TiO2 (anatase, (101) surface, no adsorbates), ordered monolayer of the phosphonic acid C11H25O4P (R-PO(OH)2 → RPO3H* + H*, R = 11-hydroxyundecyl, H* on a surface anion); BEEF-vdW on rev-vdW-DF2 geometries (remark: not checked against measurements; a small difference, which magnifies errors); incremental reaction energy per added molecule (2.58 → 3.45 nm⁻², negative if exothermic): -2.6 eV
Cu (111), bare, inhibitor layer of 1,3-diisopropylimidazol-2-ylidene (bound by IiPr → IiPr*), simulation cell cross-section 1.48 nm²; optB88-vdW//r2SCAN+rVV10 (remark: r2SCAN+rVV10 missed its lab check on layers' densities and losses); differential reaction energy per molecule between coverages of 0 and 0.7 nm⁻²: -2.12 eV; differential reaction energy per molecule between coverages of 0.7 and 1.3 nm⁻²: -2.07 eV; differential reaction energy per molecule between coverages of 1.3 and 2 nm⁻²: -0.71 eV
bare (111)-oriented rhodium surface, ordered monolayer of the phosphonic acid C12H27O3P (R-PO(OH)2 → RPO3H* + ½ H2, R = dodecyl); r2SCAN+rVV10 on rev-vdW-DF2 geometries (remark: not checked against measurements; a small difference, which magnifies errors); incremental reaction energy per added molecule (3.22 → 4.02 nm⁻², negative if exothermic): -2.9 eV; incremental reaction energy per added molecule (4.02 → 4.60 nm⁻², negative if exothermic): -2.3 eV
clean, unfunctionalized surface of amorphous HfO2, inhibitor layer of butanethiol (bound by BuSH → C4H9S* + H*), simulation cell cross-section 1.19 nm²; ωB97M-V//r2SCAN+rVV10 (remark: r2SCAN+rVV10 missed its lab check on layers' densities and losses; one more molecule would fit; one patch of a glass that a learned potential made); differential reaction energy per molecule between coverages of 0 and 0.8 nm⁻²: -2.32 eV; differential reaction energy per molecule between coverages of 0.8 and 1.7 nm⁻²: -1.84 eV
amorphous MoO3 with 4.1 OH/nm² (model of the native oxide on Mo), inhibitor layer of acetic acid (bound by AcOH + OH* → C2H3O2* + H2O), simulation cell cross-section 1.46 nm²; rev-vdW-DF2//r2SCAN+rVV10 (remark: r2SCAN+rVV10 missed its lab check on layers' densities and losses; one patch of a glass that a learned potential made); differential reaction energy per molecule between coverages of 0 and 0.7 nm⁻²: -0.09 eV; differential reaction energy per molecule between coverages of 0.7 and 1.4 nm⁻²: -0.13 eV; differential reaction energy per molecule between coverages of 1.4 and 2 nm⁻²: 0.50 eV; differential reaction energy per molecule between coverages of 2 and 2.7 nm⁻²: 0.44 eV; differential reaction energy per molecule between coverages of 2.7 and 3.4 nm⁻²: -0.14 eV
amorphous SiO2 with 4.1 F per nm², inhibitor layer of aniline (bound by aniline + F* → C6H6N* + HF), 1.45 nm² cell; r2SCAN+rVV10 (remark: this method missed its lab check on layers' densities and losses; one patch of a glass that a learned potential made; the full layer is unfavourable at 200 °C and 100 Pa; the slab has a lower form; this layer may not form); differential reaction energy per molecule between coverages of 2.8 and 3.4 nm⁻²: 0.53 eV; differential reaction energy per molecule between coverages of 3.4 and 4.1 nm⁻²: 1.17 eV
bare (0001) surface of α-Al2O3, ordered monolayer of the carboxylic acid C11H5F17O2 (R-COOH → RCOO* + H*, R = 1H,1H,2H,2H-perfluorodecyl, H* on a surface anion); BEEF-vdW on rev-vdW-DF2 geometries (remark: not checked against measurements; a small difference, which magnifies errors; at one density or more, includes a rearrangement of the surface); incremental reaction energy per added molecule (2.56 → 3.41 nm⁻², negative if exothermic): -3.4 eV
bare (111)-oriented gold surface, ordered monolayer of the thiol C11H24S (R-SH → RS* + ½ H2, R = undecyl); optB88-vdW on rev-vdW-DF2 geometries (remark: not checked against measurements; without the metal adatoms that real thiolates bind; without the herringbone reconstruction; a small difference, which magnifies errors); incremental reaction energy per added molecule (3.92 → 4.58 nm⁻², negative if exothermic): -2.0 eV; incremental reaction energy per added molecule (4.58 → 5.49 nm⁻², negative if exothermic): -0.8 eV